According to transition-state theory on RPBE//r2SCAN+rVV10, the reaction O-H* + SiH4 → O-SiH3* + H2 (first ligand exchange) on OH-terminated α-cristobalite SiO$_2$(101), 4.9 single SiOH/nm² (1.63 nm² cell) (remark: r2SCAN+rVV10 missed its lab check on barriers) has a log10 of the rate of crossing the barrier in s⁻¹ (from the gas at 1 Torr, per free site, 100 °C) of -21.6, a log10 of the rate of crossing the barrier in s⁻¹ (from the gas at 1 Torr, per free site, 200 °C) of -16.5, a log10 of the rate of crossing the barrier in s⁻¹ (from the gas at 1 Torr, per free site, 300 °C) of -13.2 and a log10 of the rate of crossing the barrier in s⁻¹ (from the gas at 1 Torr, per free site, 400 °C) of -10.9. At the ωB97M-V//PBE0-D3(BJ) level, the gas-phase reaction HiPr-amd → CH3CH(CH3)NHC(CH3)N + CH3CHCH3 (HiPr-amd: N,N'-diisopropylacetamidine) (remark: not checked against measurements) shows a reaction enthalpy at 298 K of 321.8 kJ/mol. According to transition-state theory on rev-vdW-DF2//r2SCAN+rVV10, the reaction O-H* + RuCpEt(CO)2 → O-Ru(C5H5)(CO)2* + C2H6 (RuCpEt(CO)2 = dicarbonyl(cyclopentadienyl)(ethyl)ruthenium) on hydroxylated monoclinic ZrO$_2$($\bar{1}$11) with 4.5 bridging OH nm⁻² (1.33 nm² cell, gas at 10 Pa) (remark: this method missed its lab check on sticking probabilities; the saddle may be that of another motion; with estimated vibrations) has a log10 of the net rate per site in s⁻¹, ignoring competing reactions (150 °C) of -12.8, a log10 of the net rate per site in s⁻¹, ignoring competing reactions (250 °C) of -10.5, a log10 of the net rate per site in s⁻¹, ignoring competing reactions (350 °C) of -8.9 and a log10 of the net rate per site in s⁻¹, ignoring competing reactions (450 °C) of -7.8. At the CCSD(T)//ωB97X-D3(BJ) level, gaseous FeI(CO)2 (name: dicarbonyliodoiron) (remark: not checked against measurements; probably a little low, as the bonds to iodine come out too short) shows a vertical electron affinity of 1.62 eV and an anion vertical detachment energy of 2.66 eV. According to hybrid DFT (HSE06), a regular O atom near the interface of amorphous Al2O3 on β-Ga2O3(-201) (3.1 Å into the amorphous Al2O3 from interface 1, total charge +1, reaction: O-H → H on another O, sought towards the channel's middle) (remark: one path at one site in one model; not checked against measurements) has a forward barrier of 0.21 eV, a reverse barrier of 0.28 eV and a reaction energy (final less initial state) of -0.07 eV. According to DFT (LDA), anatase TiO2 with 4 Al for Ti and 2 O vacancies in 8 formula units (lowest arrangement found, stress-free) (remark: the same calculation in r2SCAN+rVV10 missed its lab check; the rutile cell is probably only metastable; the anatase cell is probably only metastable; the anatase cell is partly reconstructed; these methods wrongly put other TiO2 phases below rutile) has an energy relative to the rutile phase of -207.3 meV per formula unit. According to RPBE//r2SCAN+rVV10, the reaction MoO2Cl2 → MoO2Cl* + Cl* (dissociative adsorption) on bare Ir(111) facet (1.02 nm² cell) (remark: r2SCAN+rVV10 missed its lab check on barriers; a higher saddle may lie on the way; the saddle covers only a later part of the step) has an activation barrier (from the start of the path) of 0.01 eV, a transition-state energy (relative to the separated reactants) of -0.25 eV and a reverse barrier of 0.09 eV. At the rev-vdW-DF2 level, Co(CO)$_3$(NO) adsorbate on the clean (110) surface of molybdenum (coverage 0.89 per nm², intact) shows a shortest bond from adsorbate Co to surface Mo of 2.57 Å. According to B2GP-PLYP-D3(BJ)//ωB97X-D3(BJ), gaseous InMe(AsH3) (name: (arsine)(methyl)indium) (remark: not checked against measurements) has a vertical ionization energy of 7.15 eV, an adiabatic ionization energy of 6.86 eV and a vertical electron affinity of 0.03 eV. According to DFT (LDA), perovskite-type BaSnO$_3$ ((110) film at +2% biaxial strain, space group Ibam, pseudocubic axes a ≤ b, single domain at 0 K and fixed strain) (remark: not checked against measurements; the gap is narrow, which makes responses unsure) has a lowest principal static permittivity of 19.2, a middle principal static permittivity of 22.9 and a highest principal static permittivity of 23.1. At the RPBE on r2SCAN+rVV10 geometries level, one Al atom on free-standing pristine monolayer 1H-WSe2 (remark: not checked against measurements) shows a barrier to pass through the sheet from where it lands of 2.54 eV. According to DFT (LDA), wurtzite AlN alloyed with Y at 8.33% of the cation sites ((0001) film at 0% biaxial strain, one quasi-random Al44Y4N48 cell) (remark: not checked against measurements) has a static permittivity perpendicular to c (at fixed strain) of 8.77 and a static permittivity along c (at fixed strain) of 10.69. According to CCSD(T)//ωB97X-D3(BJ), the gas-phase insertion pathway from WF$_6$ + SiH$_2$ to W(SiH$_2$F)F$_5$ (remark: the same calculation in ωB97M-V missed its lab check on activation energies; its basis overbinds saddles with such heavy atoms, so the barrier is probably too low) has an activation enthalpy at 298 K (from separated reactants, singlet path) of 18.3 kJ/mol. According to ωB97M-V//ωB97X-D3(BJ), the gas-phase ion-pair formation e⁻ + Ru(C2Me2)(CO)3 → Ru(C2Me2)(CO)2⁻ + CO⁺ + e⁻ (C2Me2: 2-butyne) (remark: not checked against measurements) has a thermochemical threshold energy at 0 K of 14.27 eV. According to ωB97M-V/SMD//B3LYP-D4 with 12 explicit outer waters, aqueous [Zr(C2O4)(OH)3(H2O)]⁻ (octahedral, singlet, ligand bound by 2 carboxyl O; ligand, in any protonation state: oxalate) has a total intrinsic atomic orbital charge on the outer waters of -0.19 e. According to DFT (r2SCAN), Na on Mg's site in MgO in Fm-3m has a unpaired electrons (charge 0) of 1 and a unpaired electrons (charge -1) of 0.0.